Calculated properties

zinc-blende Si0.5Ge0.5, mercury substitutional on silicon, an ordered alloy, charge 0, spin 1, about C3v symmetry, nucleus: Ge with 4 Si at 2.40 to 2.41 Å, 3.83 Å from the atom with the most spin, mean of 6 alike by DD-PBE0 on HSE06 geometries (remark: the ground state is unsure; the isotropic part lacks core polarization) → a_iso(⁷³Ge) -2.64 MHz, ⁷³Ge dipolar hyperfine constant T (A∥ = a_iso + 2T) -0.99 MHz
amorphous In-Ga oxide (In:Ga = 1:2), O atom (bonded to 1 In and 2 Ga; 2.91 Å from the defect) at an O vacancy (charge 0; the missing O was bonded to 2 In and 1 Ga; nearest metals Ga at 1.4 Å, In at 2.1 Å, In at 2.5 Å, Ga at 2.9 Å and Ga at 3.3 Å) by HSE06 on r2SCAN geometries (remark: such values missed their lab check; a learned potential made the glass) → C_Q(¹⁷O) 4.72 MHz